decomposition of surface-bound cyclo[CH(SiI2)CHCHCHCH] to surface cyclopentadienyl and surface SiI2 on CoSi2(110) terminated by both Co and Si
functional: r2SCAN+rVV10//rev-vdW-DF2
remark: not checked against measurements; an adsorbate has partly split
ΔE_rxn (species adsorbed separately): 0.19 eV

formation of CH3NCH2* and H* from N(CH3)2* on the Co/Si-terminated CoSi(100) slab at an initial coverage of 12.8 Si* per nm², A = 1.17 nm²
functional: rev-vdW-DF2
remark: not checked against measurements; the surface itself rearranges
ΔE_rxn (species adsorbed separately): 0.25 eV

hydrogen-passivated Ge(100)-2×1 surface with one hydrogen atom on each dimer atom, etch step H(g) → H (on the site's neighbour Ge), with the surface's Ge-Ge parted (the first reaction of H• near the Ge-Ge back bond of (*Ge)2GeH2; once the site has reacted with 1 H2), in-plane cell area of 1.28 nm²
functional: HSE06-D3(BJ)//r2SCAN+rVV10
remark: not checked against measurements
energy of reaction (infinitely separated reactants to product): -0.81 eV

reaction Ru(dmpd)2* + H* → Ru(dmpd)* + Hdmpd* on Ru(0001), Hdmpd: 2,4-dimethyl-1,3-pentadiene, dmpd: 2,4-dimethylpentadienyl
functional: rev-vdW-DF2
remark: this method puts whole depositions too far uphill
ΔE_rxn (species adsorbed separately): -2.46 eV

hydroxylated rutile SnO2(110), with 4.7 terminal OH and 4.7 bridging OH per nm², reaction O-H* + SnCl2 → O-SnCl* + HCl (first ligand exchange), 1.29 nm² cell
functional: RPBE//r2SCAN+rVV10
remark: not checked against measurements; sensitive to the slab's thickness
energy of reaction between isolated reactants and isolated products: 0.57 eV
reaction energy from separated reactants to separated products, best site found: 0.17 eV
E(adsorbed products) − E(separated reactants), before desorption: 0.38 eV
product desorption energy: 0.19 eV

SiH3SiH2* dissociation to SiH3* and SiH2* on the mixed Ni/Si termination of NiSi(010) (b < a < c setting)
functional: RPBE//rev-vdW-DF2
remark: not checked against measurements; a pose with a barely broken bond is lower
ΔE_rxn (species adsorbed separately): -0.42 eV

fluorinated bixbyite In2O3(111) with 3.4 F/nm², ligand transfer F* + AlCl(CH3)2 → CH3* + AlFCl(CH3), which hands CH3 to a top In atom (originally bonded to 3 O and 3 F; already with 1 CH3 in place of as many F), cell area 1.78 nm²
functional: r2SCAN+rVV10
remark: not checked against measurements; the ligand ends on another atom
E_rxn, isolated reactants to isolated products: -0.31 eV

reaction step RuCl2(CO)3* + Al(CH3CH(CH2)CH3)2* → RuCl(CO)3* + Al(CH3CH(CH2)CH3)2Cl* on RuAl(110) with both Al and Ru in the terminating layer
functional: optB88-vdW//rev-vdW-DF2
remark: this method puts whole depositions too far uphill
ΔE_rxn (species adsorbed separately): -0.89 eV

SiClOCH(CH3)2(ads) → SiOCH(CH3)2(ads) + Cl(ads) on C54-TiSi2(131) (Si/Ti termination, a < b < c)
functional: rev-vdW-DF2
remark: not checked against measurements
ΔE_rxn (species adsorbed separately): -0.54 eV

CHCHCCH* dissociation to CHCCHC* + H* at the (100) surface of iridium
functional: rev-vdW-DF2
remark: not checked against measurements
ΔE_rxn (species adsorbed separately): 0.17 eV

reaction ScCl3* + SiH3* → ScCl2* + SiH3Cl* on Sc/Si-terminated ScSi(010) (axes c < a < b)
functional: RPBE//rev-vdW-DF2
remark: this method puts whole depositions too far uphill
ΔE_rxn (species adsorbed separately): 2.10 eV

non-crystalline SiOₓ of composition x = 1.75 (Si40O70 cell), reaction Si-O + H2 → Si-H + H-O of one molecule with one Si-O bond, single site chosen for a low-energy product: bond length 1.63 Å, Si under attack with 4 O neighbors, departing O with 2 Si neighbors and a bond angle of 139°
functional: rev-vdW-DF2 on r2SCAN+rVV10 geometries
remark: the same calculation in r2SCAN+rVV10 missed its lab check on reaction energies; the glass is a bond-switching model
Δ_rE relative to the infinitely separated molecule and glass, negative if exoergic: 0.48 eV